Calculated properties

a-InGaZnO (In:Ga:Zn = 2:3:1), In atom (bonded to 5 O at 2.02 to 2.20 Å), quenched structure 4, no defects / HSE06 on r2SCAN geometries (remark: such values missed their lab check, which had only other elements; a learned potential made the glass; the sign means little, as η is near 1) / ¹¹⁵In quadrupolar coupling constant C_Q: -189 MHz
a-Al2O3/a-In3GaZn2O8 stack, O atom (bonded to 1 H at 0.99 Å, 1 Al at 1.94 Å and 1 In at 2.27 Å; bonded to the added H; 0.6 Å into the amorphous In3GaZn2O8 from the interface) at an In vacancy with added H (charge 0; 1.7 Å into the amorphous In3GaZn2O8 from the interface) in a stack / HSE06 ΔSCF (remark: atoms' shifts narrowly missed their lab check; one small model of the interface) / E_B(O 1s, with defect) − E_B(O 1s, same atom without defect): 1.33 eV
hexagonal boron nitride, B(N)–Al(B), at the measured lattice, charge -1, spin 1/2, about Cs symmetry, nucleus: B with 2 N at 1.46 Å and 1 B at 1.62 Å, 1.62 Å from the atom with the most spin, mean of 2 alike / HSE06 (remark: in a test radical the isotropic part was over 25% off the all-electron value) / ¹¹B Fermi contact term A_iso: -18.4 MHz / A_dip(¹¹B) (A∥ = A_iso + 2A_dip): 4.38 MHz
one Nb adatom at the triangular-microfaceted B step of the Rh(111) surface / transition-state theory on r2SCAN+rVV10 with PBEsol's prefactor (remark: this method missed its lab check on barriers; the adatom is metastable, as it's lower once it enters or rearranges the surface; the slab's magnetism may be an artefact) / terrace hopping rate per path at 25 °C: 490000 s⁻¹ / terrace hopping rate per path at 100 °C: 1.1e+07 s⁻¹ / terrace hopping rate per path at 250 °C: 4e+08 s⁻¹ / terrace hopping rate per path at 400 °C: 2.9e+09 s⁻¹
pristine GaN(10-10), band of the Hf-N stretch of N bonded to two C and Hf (mixed with the rock of CH3 bonded to N; one mode per cell) at the reacting site after the step Hf(NMe2)4 → Hf(NMe2)3* + NMe2*, supercell cross-section 1.0 nm² / rev-vdW-DF2 (remark: not checked against measurements; the product may have lower forms) / integrated IR absorption intensity per cell, polarised along the surface normal: 17 km/mol
interstitial H in the Ru(10-10) subsurface, least tightly bound of 10 adsorbed H per cell (14.4 per nm²), incorporated at its most favorable site 2.15 to 4.3 Å into the slab, with the others kept on the surface / RPBE on rescaled rev-vdW-DF2 geometries (remark: the same calculation in rev-vdW-DF2 missed its lab check on pure metals) / energy relative to adsorbed H: 0.68 eV
4H-silicon carbide, C self-interstitial neighboring vanadium at the Si position, lowest formation energy configuration for each q / DD-r2SCAN (remark: not checked against measurements) / lowest principal value of the elastic dipole tensor for q = -1, E_F = E_VBM (positive = expansive): 11.8 eV / intermediate principal value of the elastic dipole tensor (positive = expansive) for charge state -1, Fermi level at the VBM: 11.8 eV / largest principal value of the elastic dipole tensor in charge state -1 with the Fermi level at the VBM (positive for lattice expansion): 37.4 eV
amorphous In-Ga-Zn oxide (In:Ga:Zn = 1:3:6), O atom (bonded to 1 Ga and 3 Zn at 1.87 to 2.04 Å), defect-free, quenched sample 7 / HSE06 on r2SCAN geometries (remark: such values missed their lab check; a learned potential made the glass) / nuclear quadrupole coupling constant C_Q of ¹⁷O: -3.33 MHz
adatom on Ni(111), reaction Ni* + 3 PF3(g) → Ni(PF3)3(g) at the added Ni atom (originally bonded to 3 Ni), 1.30 nm^2 surface supercell / r2SCAN+rVV10 (remark: not checked against measurements) / overall reaction energy, normalized per atom removed: -2.05 eV
clean Co(0001) surface, O atom (in C11H10Co2O5; bonded to C; O-C 1.14 Å) of the adsorbed product of the step CCTBA → CO* + C11H10Co2O5* (CCTBA dissociates at its Co-C bond), θ = 1.19 nm⁻² / RPBE ΔSCF on r2SCAN+rVV10 geometries (remark: its lab check passed, but had no case like this; the product may have lower forms; a charge-transfer final state, so the main line may lie higher) / binding energy of the O 1s photoemission line (zero at the Fermi level, calibrated using one measured line): 532.56 eV
amorphous InGaO_x (In/Ga = 2/1), Ga atom (neighbours O at 1.84, 1.87, 1.92 and 1.97 Å; H at 1.73 Å; nearest metal In at 3.11 Å; 1.73 Å from the defect) at an O vacancy with one H 4.3 Å away (charge -1; as H on metal; the missing O was bonded to 2 In and 1 Ga; the metals nearest to the vacant site are In at 1.8 Å, In at 2.0 Å, In at 2.2 Å, In at 2.3 Å and In at 3.8 Å) / r²SCAN (remark: not checked against measurements; a learned potential made the glass; it may ionize in a larger cell; metals trap two of the electrons, and in HSE06 such forms are almost never as stable as charge +1; without the cell's charged background, about 0.2 eV higher per unit of positive charge; with the core hole its sign may differ) / Ga 1s BE shift (initial state only) vs. mean Ga BE of the defect-free film: -0.24 eV / initial-state chemical shift of the Ga 1s XPS binding energy from the same atom's defect-free value: 0.11 eV
Si–O bond cleavage in Si(OH)3-OSi(OH)2F (a cluster model of SiO2) by HF2⁻ in aqueous solution, 3 extra explicit H2O, [etchant] = 1 M, associative pathway / ωB97M-V/SMD//B3LYP-D4 (remark: this method missed its lab check) / electronic energy of the reactant complex relative to the isolated reactants: -86.8 kJ/mol / relative electronic energy of TS1 (Si–F bond forming, separated reactants = 0): -44.7 kJ/mol / E_el(adduct intermediate) − E_el(separated reactants): -68.3 kJ/mol / ΔE(TS2, Si–O cleavage + H transfer) vs. separated reactants: -54.6 kJ/mol / electronic energy ΔE of the product complex referenced to the free reactants: -80.7 kJ/mol
the reaction Ti(CH3)2Cp2* → Ti(CH3)Cp2* + CH3* on Si/Ti-terminated Ti5Si3(0001) / harmonic transition-state theory on RPBE//rev-vdW-DF2 (remark: the program warned about an electronic state; an adsorbate's ring lies on the surface, and has nearly left its metal) / log10 of the backward rate constant in site⁻¹ s⁻¹ at 300 °C and unit coverages: -14.0
Pca2₁ HfO2 with Y on 6.25% and W on 3.12% of the cation sites, stress-free, one Hf29Y2WO64 SQS, monodomain, 1 = long axis, 3 = polarization direction with fluorite as the nonpolar reference / LDA (remark: not checked against measurements) / elastic tensor component C11: 411 GPa / elastic tensor component C22: 405 GPa / elastic tensor component C33: 389 GPa / elastic tensor component C23: 137 GPa / elastic tensor component C13: 131 GPa / elastic tensor component C12: 166 GPa
bixbyite yttrium oxide, Hf(Y)–Al(Y), charge 0, spin 1/2, on the Y site with 6 O at a mean 2.28 Å and the Y site with 6 O at a mean 2.28 Å, about C1 symmetry, nucleus: Al with 4 O at 1.81 to 1.88 Å, part of the defect, 3.37 Å from the atom with the most spin / HSE06 (remark: the isotropic part lacks core polarization) / ²⁷Al isotropic hyperfine coupling constant: 14.4 MHz / ²⁷Al anisotropic hyperfine constant b (A∥ = a + 2b): 0.39 MHz
amorphous InZnO_x (In/Zn = 1/5), In atom (neighbours O at 2.06, 2.14, 2.14 and 2.27 Å; H at 1.81 Å; nearest metal Zn at 3.00 Å; 1.81 Å from the defect) at an O vacancy holding one H (charge 0; as H on metal; the missing O was bonded to 3 In; nearest metals In at 2.1 Å, In at 2.2 Å, In at 2.8 Å, In at 3.5 Å and Zn at 3.6 Å) / LAK on r2SCAN geometries (remark: not checked against measurements; a learned potential made the glass; it may ionize in a larger cell; the isotropic part lacks core polarization; this form is never the stable one in HSE06) / Fermi contact term for ¹¹⁵In: -36.5 MHz / weakest principal hyperfine coupling to the indium-115 nucleus: -23.7 MHz / intermediate-magnitude principal value of the ¹¹⁵In hyperfine tensor: -42.5 MHz / largest-magnitude principal value of the ¹¹⁵In hyperfine tensor: -43.3 MHz